crystal & system & theory & remark & result \\
\hline
Ruddlesden-Popper Ca4Zr3O10 & (001) film at -2% biaxial strain, space group P21/c, the ideal Ruddlesden-Popper cell's axes a ≤ b, single domain at 0 K and fixed strain & DFT (PBEsol) & not checked against measurements; the Ruddlesden-Popper cell can't hold tilts that may lower it & effective out-of-plane k value over ±1 MV/cm 38.8; through-thickness polarization induced by a 1 MV/cm field 3.35 μC/cm²; out-of-plane W_st at 1 MV/cm 1.66 J/cm³ \\
superlattice of alternating rutile TiO2 and HfO2 layers in the (101) orientation & cation planes per layer: 3/1, stress-free, SG P21/c, axes: ideal rutile, single domain, const. strain, T = 0 K & r²SCAN+rVV10 with PBEsol's Born charges and ε∞ & this method missed its lab check; the rutile cell can't hold a distortion that may lower it; functionals disagree on whether it's polar; undoped rutile TiO2 comes out much too soft & out-of-plane dielectric constant between fields of ±1 MV/cm 98.5; induced polarization perpendicular to the layers at E = 1 MV/cm 8.63 μC/cm²; energy-storage density W at E = 1 MV/cm (E ⊥ layers) 4.28 J/cm³ \\
anatase cell of 16 TiO2 units with 4 of its Ti sites occupied by Sb and 1 left vacant & lowest-energy arrangement identified, zero stress, space group P1, ideal anatase setting with a ≤ b, monodomain, clamped (constant-strain) response at 0 K & r²SCAN+rVV10 with PBEsol's Born charges and ε∞ & this method missed its lab check & ΔD/(ε_0 ΔE) along b between E = ±1 MV/cm 36.5; field-induced polarization at 1 MV/cm along the b axis, for the stiffer field polarity 3.11 μC/cm²; charged energy density for a b-axis field of 1 MV/cm with the dielectrically stiffer polarity 1.54 J/cm³; change in polarization on applying 1 MV/cm along the softer of the ±b directions 3.17 μC/cm²; energy storage density at 1 MV/cm along b, in the softer direction 1.58 J/cm³ \\
Ruddlesden-Popper Sr4Ti3O10 supercell (2 f.u.) containing 1 K on the Sr sublattice and 1 Ta on the Ti sublattice & lowest-energy arrangement among those sampled, no residual stress, space group C2, a ≤ b on the ideal RP lattice, single domain, 0 K, constant-strain conditions & r²SCAN+rVV10 with PBEsol's Born charges and ε∞ & this method missed its lab check & ΔD/(ε_0 ΔE) along b between E = ±1 MV/cm 93.3; P_ind along b at 1 MV/cm 8.17 μC/cm²; ESD at 1 MV/cm along b 3.89 J/cm³ \\